DFT-r2SCAN run on Al₇BN₈ (#8), Fe_{Al}, atomically ordered alloy, substitution at the 4b Wyckoff site, 4 neighbouring N atoms, average site–N distance 1.90 Å finished: net atomic charge of Fe from Bader analysis, defect charge state +3 = 1.55 e, net atomic charge of Fe from Bader analysis, defect charge state +1 = 1.52 e, net atomic charge of Fe from Bader analysis, defect charge state 0 = 1.50 e, net atomic charge of Fe from Bader analysis, defect charge state -1 = 1.15 e, net atomic charge of Fe from Bader analysis, defect charge state -2 = 0.65 e